formula; symmetry; case; functional; remark; result
diamond (C); -; beryllium–sulfur defect pair (Be_C–S_C), charge 0, atom: Be with 3 C at 1.61 Å and 1 S at 1.76 Å, part of the defect; PBEsol ΔSCF on r²SCAN geometries; "such values missed their lab check, which had only other elements; one k-point can split like atoms by about 0.3 eV"; core-level Be 1s binding-energy shift (relative to Be on C's site at charge -2) 3.20 eV
AsGa; -; beryllium–selenium defect pair (Be_Ga–Se_As), charge 0, atom: Be with 3 As at 2.28 Å and 1 Se at 2.39 Å, part of the defect; PBEsol ΔSCF on r²SCAN geometries; "such values missed their lab check, which had only other elements; one k-point can split like atoms by about 0.3 eV; less sure, as charge may have moved towards the hole"; core-level Be 1s binding-energy shift (relative to Be on Ga's site at charge -1) 0.64 eV
wurtzite BeO; P6₃mc; lithium–vacancy defect pair (Li_Be–V_O), charge -1, atom: Be with 3 O at 1.66 to 1.69 Å, 1.6 Å from the defect; HSE06 ΔSCF on r²SCAN geometries; such values missed their lab check, which had only other elements; core-level Be 1s binding-energy shift (relative to the perfect crystal) -1.28 eV
AlN; -; beryllium–carbon defect pair (Be_Al–C_N), charge 0, atom: Be with 3 N at 1.72 Å, part of the defect; PBEsol ΔSCF on r²SCAN geometries; such values missed their lab check, which had only other elements; core-level Be 1s binding-energy shift (relative to Be on Al's site at charge -1) 0.87 eV
4H-CSi; -; beryllium–phosphorus defect pair (Be_Si–P_C), 4H polytype, charge -1, on the Si site with 4 C at 1.89 to 1.90 Å and the C site with 4 Si at 1.89 Å, atom: Be with 3 C at 1.85 to 1.86 Å and 1 P at 2.05 Å, part of the defect; r²SCAN ΔSCF; such values missed their lab check, which had only other elements; core-level Be 1s binding-energy shift (relative to Be on Si's site at charge -2) 0.19 eV
CuAu-I ordered In₀.₅Ga₀.₅As; P-4m2; beryllium–vacancy defect pair (Be_Ga–V_As), In and Ga in alternate (001) planes (the real alloy is mostly random), charge +2, atom: Be with 3 As at 2.21 to 2.23 Å, part of the defect; HSE06 ΔSCF on r²SCAN geometries; "such values missed their lab check, which had only other elements; one k-point can split like atoms by about 0.3 eV"; core-level Be 1s binding-energy shift (relative to Be on Ga's site at charge -1) 0.93 eV
c-AsB; -; beryllium–silicon defect pair (Be_B–Si_B), charge 0, atom: Be with 4 As at 2.13 Å, part of the defect; HSE06 ΔSCF on r²SCAN geometries; "such values missed their lab check, which had only other elements; one k-point can split like atoms by about 0.3 eV"; core-level Be 1s binding-energy shift (relative to Be on B's site at charge -1) 0.51 eV